DFT results

## Ag impurity in a Σ7 [-111](321) symmetric tilt boundary of FCC Ir, Ir-site substitution, solute areal density 1.21 nm⁻²
DFT (r2SCAN) results
smallest distance between an silver atom and any iridium atom: 2.63 Å
Bader partial charge on the Ag solute: 0.19 e
normal expansion relative to the clean grain boundary: 0.03 Å